Simulation summary

1. O vacancy with 2 added H atoms near the amorphous Al2O3/amorphous SiO2 interface, in the amorphous Al2O3, 2.6 Å away from interface 1: TASK (remark: one site in one model; a metastable level in HSE06; the passivant doesn't stay bonded at the defect; includes a wider rearrangement of the stack; the same calculation in HSE06 missed its lab check) transition level above valence band of amorphous Al2O3 (+2/+1) 4.34 eV